Simulation summary

DFT-HSE06 predicts that a pair made of a substitutional Zn impurity and a substitutional Sb impurity in diamond cubic Si (charge 0, spin 1/2, about Cs symmetry, nucleus: Si with 3 Si at 2.33 to 2.36 Å and 1 Zn at 2.40 Å, with the most spin, mean of 2 alike) (remark: probably depends on the cell's size) has a net spin on the atom (in its Voronoi cell) of 0.166 electrons, a net s spin on the atom (in its PAW sphere) of 0.008 electrons, a net p spin on the atom (in its PAW sphere) of 0.070 electrons and a net d spin on the atom (in its PAW sphere) of 0.002 electrons.